{"formula": "Co₂CuGe₃", "sg": "P4/mmm", "xc": "r2SCAN", "mass density [g/cc]": 8.43, "formation energy ΔE_cp relative to the most competing phases [meV per atom]": 286, "crystal binding energy relative to isolated atoms [eV atom⁻¹]": 3.95, "electronic density of states at the Fermi level N(E_F) [per eV per atom]": 0.31}